DFT results

## Dy1 Ni1 Zn1 [P-62m, #189]
DFT-r2SCAN results
shear modulus of elasticity: 34 GPa
Young's modulus E: 91 GPa

## Ni1 Rh2 (110) surface [Immm, #71]
DFT-r2SCAN results
surface energy σ: 2.0 J/m^2

## Ir1 O1 Y3 [Cmcm, #63]
DFT-r2SCAN results
K0: 103 GPa

## N4 Y1 Zr3 (01-18) surface [R-3m, #166]
DFT-r2SCAN results
WF: 1.9 eV

## Hf2CS MAX phase [P63/mmc, #194]
DFT-r2SCAN results
λep⟨(ħω)²⟩ with the r²SCAN functional: 224 meV²
logarithmic moment ω_log of the Eliashberg spectral function at the r2SCAN level: 25.1 meV

## InSiTe3 [P-31m]
r2SCAN's bands fitted to HSE06's (with spin-orbit coupling) results
SOC-included HSE06 gap of the input bands: 0.81 eV

## Hf2 In1 Nb1 [Cmcm, #63], spin-orbit: if heavy
Eliashberg theory (on r2SCAN's linear response, with PBEsol's spin-orbit correction) results
r2SCAN superconducting coherence length in the clean limit, including any spin-orbit correction: 123 nm
superconducting gap variation across the Fermi surface (r2SCAN, SOC-corrected where applicable): 46 %
λep⟨(ħω)²⟩ in r²SCAN, including any correction for spin–orbit coupling: 127 meV²

## MgCdO2 [R-3m]
Boltzmann equation in r2SCAN results
relative coherence contribution to the lattice thermal conductivity at 300 K (BTE, r2SCAN): 3.80 %
lattice thermal conductivity anisotropy ratio κ_max/κ_min at 300 K (BTE, r2SCAN): 1.12
minimum over directions of the r2SCAN lattice thermal conductivity (LTC) at 300 K: 8.10 W m-1 K-1
average frequency-normalised phonon linewidth at 300 K (Boltzmann transport, r2SCAN): 2.55 %
average κL at 300 K (BTE, r2SCAN): 8.73 W m-1 K-1

## BaCrF7 [P21/c]
Meep, on r2SCAN results
wire-grid extinction ratio (ER) at λ = 193 nm: 10.0 dB
TM transmittance of the wire-grid polarizer at 193 nm: 46 %

## OsAl3 [P63/mmc]
DFT-r2SCAN results
K0: 165 GPa

## As1 S3 Sc4 [I4/mmm, #139]
phonons alone in r2SCAN, at 300 K results
conduction-electron mean free path at 300 K calculated with r2SCAN plus any correction for spin-orbit interaction: 4.5 nm
phonon contribution to the electrical resistivity at 300 K: 25.95 μΩ·cm

## NiAs-type manganese selenide
DFT-r2SCAN results
shear modulus of elasticity: 33 GPa
Young's modulus E: 86 GPa